Calculated properties

compound; symmetry; case; method; calculated E_gap [eV]; lab value
Mo₂PdSi₃; Amm2, no. 38; at the lattice parameters of Mo₂GeSi₃; DFT-HSE06; 0.00; -
NbPt₃; Pm3̄m, no. 221; -; optPBE-vdW; 0.00; -
HfTe₂; P6₃mc, no. 186; (0001)-plane biaxial strain: -2%; r2SCAN+rVV10; 0.00; -
ordered Si₀.₅Ge₀.₅; Imm2, no. 44; -; DFT-r2SCAN; 0.40; Si0.5Ge0.5 (alloy, amorphous): optical gap = 1.45 eV (film, hydrogenated a-Si,Ge:H, about 50 at.% Ge, glow discharge, Tauc plot)